Formula & Case & Functional & Remark & Net Co growth per cycle (400 °C) [atoms/nm²] & Net Si growth per cycle (400 °C) [atoms/nm²] \\
\hline
thermal ALD of CoSi$_2$ on Co/Si-terminated CoSi$_2$(110) using CoCl$_2$(tmeda) followed by SiH$_2$Cl$_2$ & doses: 10 Pa for 2 s then 100 Pa for 10 s, with 5 s purges, tmeda: tetramethylethylenediamine & a mean-field microkinetic model on RPBE//rev-vdW-DF2 (worse than guessing on published processes) & this model missed its lab check; growth from the precursor alone may be false; the model has no sink for the precursor's carbon, so any that stays limits growth; some by-products' volatility is assumed; saturation is unsure, as dense layers rebuild the surface; no growth of CoSi2; that may be false, as this functional puts deposition too far uphill; not yet steady & 0.010 & 0.020 \\